* melt-quenched amorphous InGaZnO$_4$ (quench rate 3 K/ps), O atom (bonded to 1 In, 1 Ga and 1 Zn at 1.84 to 2.12 Å), quenched, defect-free, sample ID 7: DFT-r2SCAN (remark: such values missed their lab check; a learned potential made the glass; the sign means little, as η is near 1) ¹⁷O quadrupole coupling constant (C_Q) -3.55 MHz, quadrupole asymmetry parameter η 0.90